First-principles data

[r²SCAN] Sc2Ni2Ga (Immm): bulk modulus B = 120 GPa